Q: What does LDA give for Hg2Zn2MgSe2Te3 [P1, no. 1]?
A: The reciprocal of the direction-averaged inverse hole effective mass is 0.143 m0.

Task: estimate the rVV10 result for ZrHf2S3Se3 [P31m, no. 157] (remark: without LO-TO splitting).
Answer: top zone-centre optical mode 291 cm^-1